- hydroxylated cubic bixbyite Y2O3(111) (3.1 bridging OH/nm²), surface Y atom (bonded to 6 O, and to O of the adsorbate; 1.2 Å below the adsorbate-free surface's top heavy atom) beside reacted MoO2Cl2 (split into ClMoO2 (on O and Y) and Cl (on Y)), at a coverage of 0.52/nm²: r²SCAN ΔSCF on r²SCAN+rVV10 geometries (remark: its lab check passed, but had no case like this; other products may be lower; less sure for a transition metal in a compound) core-level Y 3d5/2 binding-energy shift (relative to the substrate's own line) 0.41 eV, initial-state part of the Y 3d5/2 shift (relative to the substrate's own line) 0.39 eV, final-state (screening) part of the Y 3d5/2 shift (relative to the substrate's own line) 0.02 eV